Relaxed structures from a DFT study of interstitial Ag in InAlP2 (P-4m2)

They can include metastable forms and reference structures, such as a clean host or a free molecule. Learned potentials proposed many of the starting structures, and made any amorphous part.

A periodic cell (AgAl12In12P24, charge +1), relaxed in r2SCAN with forces of up to 0.15 eV/Å left:
49
Lattice="-4.0164 -8.0328 -5.6938 4.0164 -8.0328 5.6938 -8.0328 4.0164 5.6938" pbc="T T T"
Al -2.025 -10.052 -2.822
Al -6.091 -6.054 -2.802
Al -2.02 -6.042 -2.76
P -2.052 -12.069 -1.548
P -6.032 -8.058 -1.527
P -2.017 -8.06 -1.518
P -6.008 -4.034 -1.545
P -2.016 -4.026 -1.512
In -0.095 -11.999 0.021
In -4.027 -8.05 0.021
In -0.012 -8.041 0.029
In -7.969 -4.098 0.026
In -4.019 -4.046 0.031
In -0.007 -4.048 0.03
In -0.089 -0.09 0.023
P -0.047 -14.076 1.605
P -4.022 -10.06 1.561
P -0.022 -10.037 1.589
P -8.046 -6.066 1.591
P -4.024 -6.051 1.575
P -0.015 -6.044 1.577
P -0.013 -2.051 1.589
P -8.007 -2.022 1.607
P -4.014 -2.031 1.565
Al -6.039 -10.059 2.808
Al -2.035 -10.053 2.869
Al 1.98 -10.068 2.877
Al -6.027 -6.001 2.855
Al -2.017 -6.032 2.867
Al 1.991 -6.043 2.86
Al -5.977 -2.027 2.897
Al -2.023 -2.032 2.875
P -6.038 -12.09 4.142
P -6.038 -8.029 4.143
P -2.001 -8.045 4.15
P 1.968 -8.05 4.148
P -6.038 -4.029 4.178
P -2.026 -4.035 4.166
P -6.035 -0.025 4.179
Ag -6.042 -10.057 5.739
In -0.016 -8.055 5.723
In -3.957 -7.977 5.721
In -4.024 -4.031 5.713
In -0.027 -4.036 5.714
In -4.019 -0.023 5.714
P -4.043 -6.014 7.291
P -0.031 -6.042 7.261
P -4.042 -2.026 7.257
Al -2.025 -6.085 8.553

A periodic cell (AgAl12In12P24, charge +3), relaxed in r2SCAN:
49
Lattice="-4.0164 -8.0328 -5.6938 4.0164 -8.0328 5.6938 -8.0328 4.0164 5.6938" pbc="T T T"
Al -5.987 -6.092 -2.861
Al -1.971 -10.159 -2.647
Al -1.946 -5.894 -2.649
P -5.872 -4.033 -1.623
P -6.011 -8.031 -1.503
P -1.978 -12.15 -1.447
P -1.974 -8.024 -1.426
P -1.956 -3.909 -1.447
In -7.887 -4.029 -0.218
In -4.028 -8.025 0.052
In -3.975 -4.011 0.058
Ag -10.018 -4.009 1.545
P -8.047 -2.022 1.548
P 0.103 -14.098 1.612
P -3.988 -10.055 1.568
P 0.043 -10.063 1.558
P -8.065 -6.009 1.564
P -4.009 -6.016 1.587
P 0.014 -5.999 1.587
P -4.001 -1.995 1.582
P 0.064 -1.978 1.633
Al -6.012 -10.026 2.805
Al -1.971 -10.026 2.815
Al -6.02 -5.991 2.85
Al -6.012 -2.038 2.847
Al -2.001 -6.017 2.865
Al -2.006 -1.985 2.882
P -6.014 -12.06 4.071
P -6.03 -8.029 4.094
P -2.004 -8.045 4.138
P 1.915 -8.039 4.097
P -6.009 -4.012 4.143
P -1.971 -4.012 4.148
P -6.026 -0.009 4.103
In -4.037 -8.024 5.633
In -7.956 -8.059 5.702
In -0.04 -8.047 5.709
In -7.954 -4.004 5.735
In -3.994 -4.011 5.658
In -0.006 -4.032 5.726
In -7.95 0.02 5.723
In -4.047 -0.014 5.655
P -4.001 -6.032 7.225
P -4.017 -2.006 7.241
P 0.038 -6.046 7.256
Al -1.988 -6.051 8.498
Al -5.994 -6.027 8.522
Al -6.011 -2.008 8.534
In -4.122 -4.038 11.199

A periodic cell (AgAl12In12P24, charge -1), relaxed in r2SCAN:
49
Lattice="-4.0164 -8.0328 -5.6938 4.0164 -8.0328 5.6938 -8.0328 4.0164 5.6938" pbc="T T T"
Al -6.014 -6.053 -2.854
Al -2.013 -10.101 -2.757
Al -2.01 -5.968 -2.762
P -5.872 -4.024 -1.615
P -2.044 -12.117 -1.541
P -6.021 -8.039 -1.531
P -2.025 -8.032 -1.499
P -1.993 -3.948 -1.548
In -7.846 -4.018 -0.12
In -0.036 -12.073 0.002
In -8.017 -8.04 0.033
In -4.028 -8.035 0.05
In 0 -8.016 0.011
In -3.952 -4.005 0.047
Ag -10.098 -4.019 1.388
P -0.019 -14.084 1.534
P -0.031 -10.049 1.513
P -0.039 -6 1.535
P -4.031 -10.06 1.587
P -8.018 -6.024 1.571
P -4.021 -6.014 1.58
P -8.017 -2.011 1.566
P -4.024 -2.004 1.586
P -0.031 -1.995 1.563
Al -2.002 -10.028 2.832
Al 1.952 -10.034 2.812
Al 1.952 -6.026 2.814
Al -6.044 -10.05 2.876
Al -6.026 -6.031 2.875
Al -2.018 -6.017 2.864
Al -6.027 -1.996 2.875
Al -2.018 -2.018 2.875
P -2.064 -8.034 4.14
P 1.787 -8.03 4.065
P -6.044 -12.057 4.169
P -6.052 -8.037 4.161
P -6.032 -4.012 4.151
P -2.018 -4.02 4.167
P -6.013 0.002 4.171
In 3.773 -8.057 5.522
In -4.05 -8.026 5.723
In -0.116 -8.032 5.747
In -4.031 -4.016 5.71
In -0.02 -4.032 5.726
In -8.025 0.027 5.702
P -4.042 -6.012 7.272
P -0.019 -6.025 7.287
P -4.04 -2.02 7.274
Al -2.032 -6.026 8.571

A periodic cell (AgAl12In12P24, atomic moments summing to 0.3 μB), relaxed in r2SCAN with forces of up to 0.11 eV/Å left:
49
Lattice="-4.0164 -8.0328 -5.6938 4.0164 -8.0328 5.6938 -8.0328 4.0164 5.6938" pbc="T T T"
Al -6.022 -6.059 -2.855
Al -2.008 -5.95 -2.753
Al -2.017 -10.117 -2.749
P -5.898 -4.023 -1.619
P -2.041 -12.115 -1.521
P -6.028 -8.038 -1.531
P -2.022 -8.031 -1.498
P -1.998 -3.95 -1.528
In -7.851 -4.02 -0.112
In -0.019 -12.065 0.004
In -8.03 -8.042 0.025
In -4.037 -8.035 0.042
In -3.976 -4.008 0.046
Ag -10.091 -4.018 1.403
P -0.014 -14.077 1.54
P -0.026 -10.047 1.522
P -0.039 -6.006 1.54
P -4.033 -10.055 1.578
P -8.028 -6.027 1.57
P -4.026 -6.018 1.574
P -8.022 -2.008 1.563
P -4.026 -2.002 1.579
P -0.03 -1.998 1.564
Al -2.008 -10.022 2.83
Al 1.965 -10.042 2.812
Al 1.959 -6.019 2.815
Al -6.044 -10.045 2.869
Al -6.028 -6.025 2.872
Al -2.024 -6.02 2.865
Al -6.026 -2.003 2.873
Al -2.024 -2.014 2.877
P -2.058 -8.034 4.144
P 1.821 -8.032 4.065
P -6.043 -12.055 4.163
P -6.05 -8.034 4.153
P -6.029 -4.013 4.151
P -2.022 -4.021 4.162
P -6.02 -0.002 4.163
In 3.785 -8.051 5.538
In -4.051 -8.024 5.714
In -0.097 -8.032 5.735
In -8.023 -4.003 5.706
In -4.029 -4.015 5.709
In -0.03 -4.03 5.727
In -8.019 0.018 5.707
P -4.037 -6.016 7.266
P -0.02 -6.028 7.279
P -4.039 -2.016 7.27
Al -2.03 -6.031 8.568

A periodic cell (AgAl12In12P24, charge +2, atomic moments summing to 0.6 μB), relaxed in r2SCAN:
49
Lattice="-4.0164 -8.0328 -5.6938 4.0164 -8.0328 5.6938 -8.0328 4.0164 5.6938" pbc="T T T"
Al -5.991 -6.076 -2.856
Al -1.979 -10.158 -2.683
Al -1.958 -5.902 -2.687
P -5.877 -4.027 -1.62
P -1.989 -12.139 -1.466
P -6.004 -8.034 -1.521
P -1.978 -8.026 -1.451
P -1.964 -3.926 -1.467
In -7.87 -4.026 -0.183
In -4.024 -12.063 0.038
In -4.026 -8.03 0.048
In -3.974 -4.01 0.062
P 0.034 -10.055 1.549
Ag -10.01 -4.013 1.528
P 0.074 -14.084 1.585
P -3.991 -10.051 1.566
P -8.042 -6.021 1.564
P -4.003 -6.021 1.578
P 0.008 -6.006 1.573
P -8.027 -2.013 1.551
P -3.997 -1.997 1.577
P 0.043 -1.993 1.606
Al -6.009 -10.031 2.822
Al -1.975 -10.024 2.822
Al -6.009 -6.003 2.854
Al -1.999 -6.022 2.867
Al -6.001 -2.027 2.853
Al -2.001 -1.998 2.88
P -6.014 -12.057 4.099
P -6.024 -8.032 4.113
P -2.002 -8.043 4.141
P 1.917 -8.037 4.093
P -6.004 -4.014 4.144
P -1.978 -4.016 4.15
P -6.016 -0.008 4.121
In 3.897 -8.051 5.536
In -7.972 -8.049 5.702
In -4.024 -8.023 5.656
In -0.035 -8.039 5.72
In -7.961 -4.007 5.726
In -3.993 -4.013 5.676
In -7.96 0.012 5.72
In -4.023 -0.013 5.669
P -3.999 -6.028 7.236
P -4.011 -2.006 7.246
P 0.03 -6.038 7.262
Al -6.001 -6.027 8.519
Al -1.988 -6.047 8.52
Al -6.016 -2.008 8.525

A periodic cell (AgAl12In12P24, charge +1), relaxed in r2SCAN with forces of up to 0.13 eV/Å left:
49
Lattice="-4.0164 -8.0328 -5.6938 4.0164 -8.0328 5.6938 -8.0328 4.0164 5.6938" pbc="T T T"
Al -6.021 -6.02 -2.859
P -1.982 -12.05 -1.6
P -6.063 -8.037 -1.591
P -1.986 -8.033 -1.583
P -6.046 -4.011 -1.581
P -1.966 -4.01 -1.595
In -4.029 -8.029 -0.115
In -3.999 -3.91 -0.125
In -8.033 -4.016 -0.015
In -0.088 -12.049 0.07
P -4.029 -10.127 1.463
P 0.007 -10.012 1.544
P -8.046 -6.028 1.515
P 0.014 -6.017 1.522
P -4.029 -5.92 1.452
P -8.028 -2.028 1.543
P 0.003 -2.004 1.527
P 0 -14.079 1.553
P -4.013 -2.029 1.555
Al -6.065 -10.072 2.826
Al -1.99 -10.051 2.826
Ag -3.999 -8.011 2.822
Al -10.042 -6.015 2.815
Al -6.066 -5.99 2.821
Al -1.981 -5.993 2.805
Al -10.036 -2.008 2.827
Al -6.029 -2.009 2.838
Al -1.995 -2.011 2.818
P -6.018 -12.055 4.132
P 2.021 -8.027 4.125
P -6.026 -4.011 4.129
P -2.034 -4.011 4.107
P -6.024 0.001 4.114
P -6.117 -8.032 4.178
P -1.892 -8.021 4.191
In 0 -4.104 5.575
In -8.027 -4.004 5.673
In -4.022 -4.014 5.67
In -8.014 0.008 5.676
In -4.032 -0.005 5.676
In -4.006 -8.028 5.754
In 0.115 -8.024 5.777
P -4.012 -5.995 7.237
P -4.029 -2.012 7.214
P 0.002 -5.989 7.252
Al -6.016 -6.014 8.524
Al -2.013 -6.021 8.533
Al -6.016 -2.015 8.511
In -4.003 -4.016 11.365

A periodic cell (AgAl12In12P24, atomic moments summing to 0.3 μB), relaxed in r2SCAN:
49
Lattice="-4.0164 -8.0328 -5.6938 4.0164 -8.0328 5.6938 -8.0328 4.0164 5.6938" pbc="T T T"
Al -1.961 -10.01 -2.778
Al -6.021 -6.013 -2.823
Al -2.039 -6.024 -2.809
P -1.982 -12.032 -1.523
P -5.998 -8.021 -1.53
P -2.004 -8.011 -1.496
P -6.022 -4.005 -1.539
P -2.007 -4.027 -1.509
In -3.984 -12.03 0.038
In 0.018 -12.039 0.039
In -4.008 -8.006 0.047
In 0.01 -8.023 0.044
In -8.028 -3.993 -0.007
In -4.023 -4.032 0.019
In -8.019 -7.895 0.161
P -4 -1.995 1.52
P 0.123 -1.996 1.529
P -0.006 -14.053 1.577
P -3.998 -10.024 1.582
P 0.015 -10.033 1.586
P -3.995 -6.005 1.601
P 0.022 -6.012 1.592
P -7.987 -5.912 1.642
P -8.099 -2.007 1.551
Al -6.102 -2.001 2.786
Al -1.86 -1.991 2.758
Al 1.993 -10.057 2.909
Al -5.997 -10.024 2.876
Al -1.993 -10.029 2.869
Al -5.974 -6.001 2.909
Al -1.984 -6.015 2.875
Al 2.025 -6.014 2.89
P -6.012 -12.042 4.142
P -6.02 -8.021 4.166
P -1.995 -8.024 4.158
P 2.03 -8.032 4.163
P -6.003 -4 4.193
P -1.976 -4.006 4.173
Ag -3.943 -2.059 4.212
P -5.999 -0.002 4.177
In -8.004 -12.019 5.7
In -4.007 -8.056 5.687
In 0.013 -7.997 5.701
In -8.018 -0.015 5.709
In -3.992 -4.169 5.891
P 0.007 -6.012 7.271
P -3.996 -1.998 7.303
P -4.007 -6.149 7.353
Al -1.974 -6.033 8.588

A periodic cell (AgAl12In12P24, charge -1), relaxed in r2SCAN with forces of up to 0.15 eV/Å left:
49
Lattice="-4.0164 -8.0328 -5.6938 4.0164 -8.0328 5.6938 -8.0328 4.0164 5.6938" pbc="T T T"
Al -6.062 -6.101 -2.887
Al -2.011 -10.094 -2.815
P -6.149 -4.109 -1.668
P -1.879 -4.134 -1.628
P -2.03 -12.084 -1.512
P -1.971 -8.091 -1.541
P -5.994 -8.005 -1.478
In -4.024 -2.972 -0.85
In -8.019 -8.049 0.029
In -3.975 -8.029 -0.024
In -7.984 -4.086 0.022
In -12.016 -4.044 0.013
In -0.037 -12.101 0.065
In 0.007 -8.081 0.06
In -0.059 -4.042 0.1
P -4.063 -10.032 1.531
P 0.004 -14.122 1.59
P -0.016 -10.088 1.597
P -8.03 -6.066 1.605
P -0.019 -6.07 1.618
P -7.995 -2.076 1.563
P -0.021 -2.013 1.612
P -4.031 -6.275 1.722
Ag -3.886 -3.97 1.652
P -4.027 -1.656 1.935
Al -2.086 -10.078 2.842
Al -10 -2.097 2.833
Al -6.035 -10.075 2.879
Al -6.041 -6.133 2.928
Al -2.031 -6.11 2.923
Al 2.022 -6.041 2.874
Al -6.084 -1.984 2.996
Al -1.968 -1.973 2.986
P 2.078 -8.046 4.132
P -5.997 -12.093 4.161
P -6.069 -8.115 4.236
P -2.06 -8.087 4.185
P -6.028 -4.075 4.183
P -1.996 -4.052 4.173
P -6.076 0.023 4.267
In 0.014 -8.134 5.596
In -4.031 -8.068 5.75
In -4.004 -4.042 5.725
In -0.01 -4.057 5.764
P -0.018 -6.115 7.202
P -3.998 -6.044 7.263
P -4.019 -2.025 7.264
Al -5.996 -6.082 8.572
Al -1.992 -6.067 8.562

A periodic cell (AgAl12In12P24, charge -1), relaxed in r2SCAN with forces of up to 0.21 eV/Å left:
49
Lattice="-4.0164 -8.0328 -5.6938 4.0164 -8.0328 5.6938 -8.0328 4.0164 5.6938" pbc="T T T"
Al -6.125 -6.026 -2.931
Al -2.006 -9.989 -2.793
P -1.701 -3.994 -1.88
P -6.064 -7.959 -1.56
Ag -4.011 -3.571 -1.619
P -2.025 -12.036 -1.549
P -2.009 -7.969 -1.53
In -0.029 -12.052 0.009
In -8.06 -7.993 -0.005
In -4.064 -7.933 -0.048
In -8.04 -4.024 0.023
In -0.085 -3.982 0.169
In -2.941 -4.008 0.839
P -4.107 -9.972 1.441
P -0.05 -14.07 1.53
P -0.049 -10.025 1.535
P -8.025 -2.012 1.509
P 0.034 -6.062 1.618
P -8.062 -6.01 1.583
P 0.033 -1.911 1.611
P -4.092 -6.105 1.653
P -4.085 -1.879 1.664
Al -6.037 -10.019 2.83
Al -2.155 -10.026 2.759
Al -10.044 -2.024 2.751
Al -6.078 -6.028 2.887
Al -2.028 -6.048 2.859
Al -6.084 -1.945 2.894
Al -2.018 -1.924 2.853
P -2.281 -12.046 3.944
P -6.017 -12.04 4.114
P -2.034 -8.073 4.109
P 2.017 -8.059 4.129
P -6.039 -3.99 4.138
P -1.996 -3.976 4.093
P -6.06 -8.037 4.167
P -6.102 0.045 4.216
In -0.032 -8.092 5.636
In -3.985 -3.941 5.633
In -4.019 -8.022 5.677
In -8.024 -3.974 5.698
In -0.037 -4.008 5.686
P -3.972 -5.954 7.143
P -0.078 -6.061 7.155
P -4.024 -1.976 7.239
Al -5.97 -5.972 8.408
Al -2.027 -6.03 8.53
Al -6.001 -2.019 8.568
In -3.998 -4.017 11.351

A periodic cell (AgAl12In12P24, atomic moments summing to 0.4 μB), relaxed in r2SCAN:
49
Lattice="-4.0164 -8.0328 -5.6938 4.0164 -8.0328 5.6938 -8.0328 4.0164 5.6938" pbc="T T T"
Al -6.131 -6.017 -2.933
Al -2.012 -10.006 -2.804
Ag -4.04 -3.647 -1.826
P -1.698 -3.997 -1.716
P -6.048 -7.952 -1.564
P -2.031 -12.033 -1.545
P -2.002 -7.989 -1.536
In -4.05 -7.95 -0.057
In -0.019 -12.037 -0.005
In -8.022 -8 0.007
In -8.06 -4.016 0.044
In 0.081 -3.972 0.148
In -3.148 -4.013 0.677
P -4.12 -9.976 1.438
P -8.023 -1.997 1.527
P -0.028 -14.038 1.556
P -0.037 -10.022 1.552
P -8.059 -6.011 1.582
P 0.002 -6.032 1.604
P 0.005 -1.926 1.604
P -4.058 -6.112 1.654
P -4.047 -1.887 1.656
Al -6.048 -10.021 2.832
Al -2.167 -10.013 2.752
Al -10.019 -2.021 2.797
Al -6.074 -6.016 2.885
Al -2.025 -6.045 2.884
Al 2.012 -6.017 2.87
Al -6.066 -1.974 2.885
Al -2.016 -1.933 2.882
P -2.323 -12.037 3.938
P -6.027 -12.034 4.125
P -2.034 -8.073 4.116
P 2.014 -8.033 4.139
P -6.036 -3.994 4.147
P -2.016 -3.985 4.105
P -6.05 -8.03 4.154
P -6.031 0.034 4.176
In -0.032 -8.081 5.635
In -8.019 -12.024 5.677
In -4.023 -8.022 5.675
In -8.025 -3.971 5.702
In -3.999 -3.963 5.663
In -0.04 -4.008 5.682
P -0.077 -6.059 7.151
P -3.986 -5.981 7.175
P -4.039 -1.982 7.242
Al -5.962 -5.96 8.465
Al -2.019 -6.015 8.529

A periodic cell (AgAl12In12P24, charge +1), relaxed in r2SCAN:
49
Lattice="-4.0164 -8.0328 -5.6938 4.0164 -8.0328 5.6938 -8.0328 4.0164 5.6938" pbc="T T T"
Al -5.99 -6.074 -2.842
P -1.992 -12.096 -1.569
P -5.991 -8.085 -1.571
P -2.007 -8.09 -1.579
P -1.986 -4.069 -1.564
P -5.986 -4.076 -1.55
In -3.996 -8.089 -0.012
In -7.984 -4.071 -0.002
In -3.981 -4.072 -0.005
In -11.906 -4.066 0.088
P 0.027 -10.182 1.48
P -3.998 -10.096 1.527
P -7.997 -6.076 1.544
P -3.999 -6.08 1.524
P 0.025 -5.995 1.477
P 0.038 -14.09 1.569
P -8.004 -2.078 1.569
P -3.981 -2.085 1.561
P 0.04 -2.075 1.567
Al -5.986 -10.101 2.833
Al -2.022 -10.133 2.836
Al -9.995 -6.081 2.834
Al -5.991 -6.075 2.828
Al -2.025 -6.038 2.833
Al -5.988 -2.059 2.843
Al -1.975 -2.061 2.848
Ag 0.041 -8.092 2.87
Al -10.005 -2.06 2.851
P -5.974 -12.096 4.139
P -5.978 -8.09 4.112
P -5.964 -4.071 4.117
P -1.977 -4.061 4.139
P -5.965 -0.048 4.12
P -2.083 -8.082 4.188
P 2.152 -8.074 4.201
In -8 -8.177 5.603
In -8.003 -4.072 5.585
In -7.987 0.038 5.609
In -3.978 -4.062 5.687
In 0.029 -4.066 5.682
In -3.968 -0.045 5.687
In -4.078 -8.087 5.778
In 0.03 -8.08 5.788
P -3.967 -2.054 7.225
P -3.97 -6.054 7.25
P 0.037 -6.044 7.256
Al -5.961 -6.094 8.538
Al -1.965 -6.068 8.545
Al -5.953 -2.027 8.519

A periodic cell (AgAl12In12P24, atomic moments summing to 0.3 μB), relaxed in r2SCAN:
49
Lattice="-4.0164 -8.0328 -5.6938 4.0164 -8.0328 5.6938 -8.0328 4.0164 5.6938" pbc="T T T"
Al -6.03 -5.973 -2.86
P -2.002 -11.997 -1.561
P -6.011 -7.972 -1.564
P -1.996 -7.982 -1.558
P -6.028 -3.96 -1.582
P -1.887 -3.962 -1.632
In -8.204 -3.975 -0.172
In -3.86 -3.949 -0.142
In -4.012 -11.985 -0.016
In -0.017 -12.008 0.01
In -7.997 -7.96 -0.004
In -4.005 -7.973 -0.011
In -0.008 -7.976 0.015
P -4.023 -9.982 1.537
P 0.001 -9.996 1.549
P -8.036 -5.96 1.545
P -4.006 -5.965 1.544
P 0.006 -5.96 1.547
Ag -6.055 -3.957 1.476
P -8.021 -1.966 1.53
P -3.999 -1.937 1.535
P 0 -14.007 1.558
P 0.004 -1.942 1.557
Al -6.046 -9.981 2.795
Al -2.014 -9.979 2.828
Al -10.038 -5.973 2.847
Al -1.999 -5.964 2.841
Al -10.023 -1.981 2.82
Al -1.998 -1.942 2.843
Al -6.013 -6.064 2.938
Al -6.003 -1.849 2.936
P -6.167 -11.987 4.055
P -2.02 -7.974 4.121
P 1.984 -7.978 4.12
P -1.998 -3.952 4.121
P -6.036 -8.053 4.164
P -6.014 -3.954 4.186
P -6 0.141 4.16
In -4.009 -7.99 5.683
In -0.017 -7.959 5.677
In 3.951 -7.976 5.705
In -3.98 -3.946 5.691
In -7.992 0.07 5.718
P -4.019 -5.972 7.201
P -0.006 -5.955 7.232
P -4.031 -1.934 7.219
Al -6.008 -5.951 8.501
Al -2.026 -5.959 8.489
Al -6.023 -1.95 8.532

A periodic cell (AgAl12In12P24, atomic moments summing to 0.3 μB), relaxed in r2SCAN with forces of up to 0.16 eV/Å left:
49
Lattice="-4.0164 -8.0328 -5.6938 4.0164 -8.0328 5.6938 -8.0328 4.0164 5.6938" pbc="T T T"
Al -5.848 -5.984 -2.941
Al -1.996 -10.054 -2.824
Ag -8 -6.576 -1.778
P -1.985 -12.081 -1.568
P -5.958 -4.014 -1.574
P -1.983 -4.047 -1.559
P -5.949 -8.063 -1.535
P -1.985 -8.045 -1.542
In -3.998 -11.989 -0.034
In -3.961 -8.011 0.044
In -7.994 -4.102 -0.022
In -3.975 -3.992 0.005
In -0.009 -4.027 0.032
P 0.125 -14.076 1.488
P -0.003 -10.063 1.532
P -7.994 -2.067 1.513
P -4.003 -10.037 1.562
P -8.016 -6.062 1.604
P -3.993 -5.999 1.561
P 0.012 -6.047 1.558
P -3.993 -1.992 1.568
P 0.026 -2.014 1.56
Al 1.98 -10.082 2.838
Al -1.986 -10.041 2.837
Al -1.989 -6.031 2.849
Al -9.968 -2.038 2.845
Al -6.01 -2.039 2.828
Al -1.982 -2.018 2.845
Al -5.997 -10.081 2.863
Al 1.983 -6.084 2.885
Al -5.995 -6.04 2.852
P -6.017 -12.093 4.116
P -6.015 -8.062 4.104
P 2.011 -8.092 4.147
P -2.003 -8.043 4.12
P -6.024 -4.033 4.122
P -1.992 -4.024 4.129
P -6.063 -0.047 4.134
In -4.014 -4.099 5.634
In -4.013 -8.117 5.651
In -0.004 -8.059 5.673
In -8.002 -8.034 5.663
In -8.006 -4.03 5.695
In -8.013 3.979 5.668
In -4.011 -0.195 5.952
P 0.019 -6.003 7.141
P -4.101 -6.097 7.172
P -4.015 -2.213 7.33
Al -2.135 -6.018 8.425

A periodic cell (AgAl12In12P24, charge -1), relaxed in r2SCAN with forces of up to 0.14 eV/Å left:
49
Lattice="-4.0164 -8.0328 -5.6938 4.0164 -8.0328 5.6938 -8.0328 4.0164 5.6938" pbc="T T T"
Al -5.974 -5.962 -2.84
P -1.955 -12.12 -1.595
P -5.965 -8.022 -1.585
P -1.932 -8.027 -1.585
P -1.965 -3.958 -1.554
P -6.017 -3.976 -1.523
In -3.947 -8.007 -0.054
In -3.968 -12.051 -0.05
In -7.949 -8.02 -0.016
In -3.984 -4.001 -0.019
In -7.976 -3.996 0.099
In -1.063 0.01 0.85
P -0.031 -10.134 1.425
P -0.015 -5.969 1.416
P -3.932 -10.02 1.46
P -3.959 -6.018 1.522
P -7.943 -6.039 1.574
P -7.968 -1.968 1.588
P -3.996 -2.046 1.58
P 0.113 -13.951 1.663
P 0.128 -2.11 1.661
Al -5.895 -10.044 2.787
Al -1.97 -10.044 2.818
Al -5.939 -6.034 2.847
Al -1.952 -6.032 2.813
Al -1.942 -2.043 2.842
Al -9.933 -6.06 2.881
Al -9.95 -1.965 2.892
Al -5.976 -2.019 2.877
P 1.661 -8.05 3.737
P -5.745 -12.029 4.036
P -5.955 -8.056 4.112
P -1.948 -8.038 4.115
P -1.977 -4.047 4.13
P -5.945 0.023 4.124
P -5.983 -4.034 4.155
In -7.99 -8.152 5.615
In -7.976 0.101 5.634
In -3.947 -8.045 5.655
In -7.999 -4.039 5.698
In -3.963 -4.037 5.688
In 0.071 -8.054 5.751
P -3.962 -6.043 7.237
P 0.056 -5.995 7.202
P -3.939 -2.012 7.223
Al -6.072 -6.091 8.386
Al -6.049 -1.979 8.379
Al -1.896 -5.998 8.51
Ag -4.047 -4.156 9.743

A periodic cell (AgAl12In12P24, charge -1), relaxed in r2SCAN with forces of up to 0.23 eV/Å left:
49
Lattice="-4.0164 -8.0328 -5.6938 4.0164 -8.0328 5.6938 -8.0328 4.0164 5.6938" pbc="T T T"
Al -2.053 -10.084 -2.901
Al -6.12 -6.077 -2.933
Al -2.063 -6.092 -2.877
P -6.193 -8.099 -1.745
P -2.006 -8.1 -1.669
P -2.01 -12.067 -1.574
P -6.067 -4.096 -1.584
P -2.052 -4.071 -1.581
In -4.064 -3.943 -0.052
In -0.014 -12.072 -0.007
In -0.036 -4.054 -0.039
In -8.08 -4.046 -0.037
In -0.047 -0.044 -0.01
Ag -5.276 -6.973 0.114
In -2.878 -8.031 0.778
P -0.054 -14.091 1.517
P -0.018 -10.081 1.545
P -8.088 -6.083 1.48
P 0.055 -6.024 1.534
P -0.05 -2.065 1.51
P -8.09 -2.035 1.508
P -4.064 -1.981 1.519
P -4.076 -10.127 1.58
P -4.118 -5.701 1.773
Al -6.07 -10.059 2.821
Al -2.05 -10.1 2.842
Al 1.977 -10.079 2.833
Al -1.98 -6.191 2.758
Al -2.05 -2.108 2.801
Al -6.078 -2.027 2.792
Al -6.153 -5.979 2.888
P -6.089 -12.062 4.123
P 1.975 -8.056 4.117
P -6.062 -8.036 4.109
P -2.014 -4.115 4.054
P -6.116 -0.008 4.056
P -2.019 -8.101 4.166
P -6.059 -3.983 4.152
In -4 -4.048 5.629
In -0.043 -3.973 5.613
In -4.114 -0.083 5.585
In -4.048 -8.048 5.667
In -0.023 -8.004 5.696
In -8.034 -4.024 5.684
P -4.066 -6.035 7.209
P -0.078 -5.97 7.17
P -4.029 -2.045 7.196
Al -2.059 -6.014 8.489
Al -6.004 -2.02 8.523

A periodic cell (AgAl12In12P24, charge +1), relaxed in r2SCAN:
49
Lattice="-4.0164 -8.0328 -5.6938 4.0164 -8.0328 5.6938 -8.0328 4.0164 5.6938" pbc="T T T"
Al -2.009 -10.011 -2.81
Al -6.074 -6.038 -2.826
P -2.043 -12.027 -1.55
P -6.026 -8.013 -1.517
P -2.022 -8.006 -1.529
P -6.124 -3.991 -1.477
P -1.898 -3.979 -1.459
In -4.029 -12.025 0.02
In -8.019 -8.008 0.035
In -4.021 -8.008 0.027
In -8.12 -3.991 0.114
In -4.015 -3.981 0.123
P -0.012 -14.117 1.511
P -0.011 -9.92 1.508
P -4.033 -10.017 1.558
P -8.038 -6.013 1.602
P -4.016 -6.02 1.59
P 0.002 -6.01 1.602
P -8.023 -1.96 1.592
P 0.002 -1.961 1.6
P -4.016 -1.947 1.596
Ag 0.02 -12.017 2.881
Al -6.024 -10.012 2.863
Al -2.057 -9.975 2.866
Al -6.022 -5.998 2.875
Al -2.014 -5.997 2.882
Al 2.019 -6.005 2.867
Al -10.014 -2.003 2.875
Al -6.016 -1.972 2.886
Al -2.011 -1.978 2.884
P -6.009 -12.027 4.145
P -5.998 -8.009 4.151
P -2.011 -7.997 4.172
P 1.991 -8.003 4.155
P -5.998 -3.986 4.15
P -2.011 -3.988 4.158
P -6.006 0.033 4.174
In -8.04 -8.003 5.614
In -8.019 -3.891 5.637
In -4.011 -8.002 5.72
In -0.003 -8.005 5.713
In -4.004 -3.982 5.722
In -7.924 0.03 5.814
P -3.998 -5.993 7.259
P -0.016 -6.002 7.25
P -4.015 -1.983 7.273
Al -5.985 -5.965 8.549
Al -2 -6.007 8.561
In -4.016 -4.077 11.328

A periodic cell (AgAl12In12P24, atomic moments summing to 0.3 μB), relaxed in r2SCAN:
49
Lattice="-4.0164 -8.0328 -5.6938 4.0164 -8.0328 5.6938 -8.0328 4.0164 5.6938" pbc="T T T"
Al -5.989 -6.057 -2.858
Al -1.98 -10.142 -2.727
Al -1.969 -5.924 -2.729
P -5.872 -4.024 -1.615
P -1.997 -12.131 -1.504
P -5.996 -8.039 -1.538
P -1.98 -8.03 -1.479
P -1.961 -3.934 -1.508
In -7.851 -4.021 -0.136
In -4.014 -12.065 0.033
In -8.005 -8.042 0.009
In -4.01 -8.034 0.038
In -3.951 -4.005 0.05
P 0.021 -10.048 1.532
Ag -10.01 -4.015 1.508
P 0.036 -14.073 1.557
P -3.994 -10.053 1.573
P -8.005 -6.03 1.56
P -3.991 -6.019 1.571
P 0.009 -6.01 1.553
P -7.999 -2.005 1.554
P -3.995 -2.001 1.581
P 0.02 -2.003 1.575
Al -6.012 -10.042 2.849
Al -1.969 -10.024 2.829
Al -6 -6.026 2.859
Al -1.985 -6.025 2.861
Al -6.002 -2.004 2.863
Al -1.987 -2.017 2.87
P -6.011 -12.057 4.131
P -6.016 -8.036 4.14
P -2.012 -8.037 4.142
P 1.9 -8.032 4.091
P -6.002 -4.016 4.139
P -1.985 -4.023 4.156
P -5.997 -0.002 4.152
In 3.881 -8.05 5.564
In -8.002 -8.05 5.708
In -4.015 -8.025 5.698
In -0.044 -8.037 5.727
In -7.976 -4.005 5.717
In -3.999 -4.017 5.695
In -7.976 0.014 5.72
P -4.005 -6.019 7.25
P 0.015 -6.033 7.273
P -4.005 -2.016 7.252
Al -6.019 -6.016 8.516
Al -2 -6.036 8.547
Al -6.022 -2.013 8.518
